crystal; symmetry; case; theory; result
Li₂BeO₂; I4̄2d, #122; -; the Bethe-Salpeter equation (on r2SCAN's bands); "binding energy of the lowest singlet exciton by the Bethe-Salpeter equation 0.994 eV; height of the first bright exciton above the lowest singlet 0.000 meV; total oscillator strength of the first bright exciton 5.16 per nm³; best-polarised oscillator strength of the first bright exciton 15.5 per nm³; height of the lowest singlet exciton above the lowest triplet 201.0 meV"
Li2CdCl4; Cmmm; -; the Bethe-Salpeter equation (on r2SCAN's bands); "binding energy of the lowest singlet exciton by the Bethe-Salpeter equation 1.022 eV; height of the first bright exciton above the lowest singlet 595 meV; total oscillator strength of the first bright exciton 1.26 per nm³; best-polarised oscillator strength of the first bright exciton 3.8 per nm³; height of the lowest singlet exciton above the lowest triplet 286.3 meV"
ThBrF₃; Pnma, #62; gap: HSE06; the Bethe-Salpeter equation (on r2SCAN's bands); "binding energy of the lowest singlet exciton by the Bethe-Salpeter equation 1.144 eV; separation of the lowest singlet from the first that isn't dark 205 meV; height of the lowest singlet exciton above the lowest triplet 38.2 meV"
ZrCl₂; R3̄m, #166; -; the Bethe-Salpeter equation (on r2SCAN's bands); "binding energy of the lowest singlet exciton by the Bethe-Salpeter equation 0.229 eV; height of the lowest singlet exciton above the lowest triplet 146.3 meV"
K₂H₂TeO₅; P1̄, #2; gap: HSE06; the Bethe-Salpeter equation (on r2SCAN's bands); "binding energy of the lowest singlet exciton by the Bethe-Salpeter equation 1.793 eV; height of the first bright exciton above the lowest singlet 698 meV; total oscillator strength of the first bright exciton 0.17 per nm³; best-polarised oscillator strength of the first bright exciton 0.5 per nm³; height of the lowest singlet exciton above the lowest triplet 279.2 meV"